Computed values

formula	symmetry	theory	electron effective mass [m_e]
MgCdSSe	Pmm2, #25	mBJ	0.27